DFT (r2SCAN) run on SrO [Fm-3m, #225], mode I cleavage on (110) (remark: this method missed its lab check; leaves out plastic flow and lattice trapping) finished: Griffith fracture toughness K_Ic (min. over crack front orientations) = 0.55 MPa m^0.5, ideally brittle (Griffith) mode I toughness, maximised over crack front orientation = 0.56 MPa m^0.5
DFT (r2SCAN) run on AlFe [Pm-3m, #221], mode I cleavage on (111) (remark: this method missed its lab check; a lower, probably false magnetic state was set aside; leaves out plastic flow and lattice trapping) finished: Griffith fracture toughness K_Ic (min. over crack front orientations) = 1.35 MPa m^0.5, ideally brittle (Griffith) mode I toughness, maximised over crack front orientation = 1.37 MPa m^0.5
DFT (r2SCAN) run on Cu3Sn [Pmmn], cleavage on the (010) plane, D0a structure, axes b < c < a (remark: this method missed its lab check; leaves out plastic flow and lattice trapping) finished: Griffith fracture toughness K_Ic (min. over crack front orientations) = 0.57 MPa m^0.5, ideally brittle (Griffith) mode I toughness, maximised over crack front orientation = 0.60 MPa m^0.5
DFT (r2SCAN) run on BAs [F-43m], cleavage on the (111) plane (remark: this method missed its lab check; may depend on the slab's thickness; leaves out plastic flow and lattice trapping) finished: Griffith fracture toughness K_Ic (min. over crack front orientations) = 1.05 MPa m^0.5, ideally brittle (Griffith) mode I toughness, maximised over crack front orientation = 1.06 MPa m^0.5
DFT (r2SCAN) run on ZrAl3 [I4/mmm], cleavage on the (101) plane, D023 structure (remark: this method missed its lab check; leaves out plastic flow and lattice trapping) finished: Griffith fracture toughness K_Ic (min. over crack front orientations) = 0.89 MPa m^0.5, ideally brittle (Griffith) mode I toughness, maximised over crack front orientation = 0.91 MPa m^0.5
DFT (r2SCAN) run on TiSi2 [Cmcm, #63], mode I cleavage on (011), C49 structure, setting with b the long axis and a < c (remark: this method missed its lab check; leaves out plastic flow and lattice trapping) finished: Griffith fracture toughness K_Ic (min. over crack front orientations) = 0.99 MPa m^0.5, ideally brittle (Griffith) mode I toughness, maximised over crack front orientation = 1.02 MPa m^0.5